- orthorhombic Ba(NH3)2(BH4)2 [Pnc2]: r2SCAN+rVV10 electron effective mass along b 0.59 m0, electron effective mass along the a axis 0.67 m0, m_e* along c 0.69 m0
- orthorhombic SiO2 [Ibam]: r²SCAN first-order pressure coefficient of the electronic gap 98.6 meV/GPa, calculated volume deformation potential of the band gap a_V -2.86 eV, calculated derivative of the smallest direct gap with respect to ln V -2.09 eV, bulk modulus of elasticity 29.0 GPa; vs observed: SiO2 (amorphous, fused silica): bulk modulus = 37 GPa (approximate value)
- triclinic Ag2ZrSe3 [P1]: r2SCAN shifted to the HSE06 gap long-wavelength refractive index 3.23, optical permittivity ε_opt 10.4, optical constant n at 589 nm 4.26, optical birefringence (λ → ∞) 0.212, optical birefringence at 589 nm 0.419, photon energy at which the direct absorption coefficient reaches 1 μm⁻¹ 1.76 eV
- cubic NbRe [Pm-3m]: r²SCAN number of 4d electrons per niobium atom in filled states 4.1, band center ε_4d − E_F of occupied Nb states -3.12 eV, number of 5d electrons per rhenium atom in filled states 5.9, band center ε_5d − E_F of occupied Re states -2.87 eV